Fe7V3O16 (P1) by r²SCAN+U -> density 4.76 g/cm³, energy above competing phases 61 meV/atom
MnRuO4 (I41md) by r²SCAN+U -> density 6.11 g/cm³
Ba3RuP3 (P-1) by r²SCAN -> density 4.71 g/cm³, energy above competing phases 64 meV/atom, cohesive energy 4.36 eV/atom, states at Fermi level 0.29 per eV per atom
KBa4Bi3O (I4/mcm) by r²SCAN+rVV10 -> density 6.06 g/cm³, energy above competing phases -35 meV/atom, cohesive energy 3.75 eV/atom
AuGeP (Cc) by r²SCAN+rVV10 -> density 8.45 g/cm³, energy above competing phases -86 meV/atom, cohesive energy 3.97 eV/atom
SrSc2TiS6 (C2/m) by r²SCAN -> density 2.87 g/cm³, energy above competing phases 13 meV/atom, cohesive energy 5.28 eV/atom
V3In2Sn5 (Cmmm) by r²SCAN -> density 7.21 g/cm³, energy above competing phases 36 meV/atom, cohesive energy 3.56 eV/atom, states at Fermi level 0.41 per eV per atom
Sc2GaTiO6 (P1) by r²SCAN+U -> density 4.54 g/cm³, energy above competing phases 82 meV/atom
V3O4 (P2/c) by r²SCAN+U -> density 4.85 g/cm³, energy above competing phases 47 meV/atom
MnNbO4 (I41md) by r²SCAN+U -> density 5.22 g/cm³, energy above competing phases 24 meV/atom; vs experiment: MnNbO4 (rutile, P42/mnm): density 5.02 g/cm³ (293 K, pycnometry)
CrV2O6 (P42/mnm) by r²SCAN+U -> density 4.72 g/cm³, energy above competing phases 43 meV/atom, states at Fermi level 0.08 per eV per atom
Ca2Au2O3 (Cmme) by r²SCAN -> density 7.59 g/cm³, energy above competing phases 102 meV/atom, cohesive energy 4.63 eV/atom
Au2RuTe3 (P1) by r²SCAN+rVV10 -> density 10.74 g/cm³, energy above competing phases 49 meV/atom, cohesive energy 3.82 eV/atom, states at Fermi level 0.22 per eV per atom
ZnNi3O4 (I4/mmm) by r²SCAN+U -> density 6.83 g/cm³, energy above competing phases 28 meV/atom
WRu3 (P-6m2) by r²SCAN -> density 14.31 g/cm³, energy above competing phases 131 meV/atom, cohesive energy 6.63 eV/atom, states at Fermi level 0.98 per eV per atom
LiCuMn3Se4 (P-42m) by r²SCAN -> density 4.57 g/cm³, energy above competing phases 52 meV/atom, cohesive energy 3.65 eV/atom